DFT results

Calculations on an O atom (bonded to 1 In, 1 Ga and 1 Zn; 3.24 Å from the defect) at an O vacancy holding one H (charge +1; as H on metal; the missing O was bonded to 1 In, 1 Ga and 1 Zn; nearest metals Ga at 1.9 Å, Zn at 1.9 Å, In at 2.2 Å, Ga at 3.5 Å and Ga at 3.5 Å) in amorphous InGaZnO4 (cooled at 3 K/ps) with LAK on r2SCAN geometries (remark: such values missed their lab check; a learned potential made the glass) yield a ¹⁷O quadrupole coupling C_Q (eQV_zz/h) of 3.44 MHz.
Calculations on an O atom (bonded to 1 In and 2 Ga; 3.70 Å from the defect) at interstitial H (charge -1; as a hydroxyl; nearest metals Ga at 2.4 Å, In at 2.8 Å, Zn at 2.9 Å, Zn at 3.0 Å and Ga at 3.6 Å) in amorphous In-Ga-Zn-O (In:Ga:Zn = 3:2:1) with DFT (r2SCAN) (remark: such values missed their lab check; a learned potential made the glass; it may ionize in a larger cell; metals trap two of the electrons, and in HSE06 such forms are almost never as stable as charge +1; includes a lasting rearrangement of the glass) yield a ¹⁷O quadrupole coupling C_Q (eQV_zz/h) of 6.39 MHz and an asymmetry parameter η of the electric field gradient tensor of 0.47.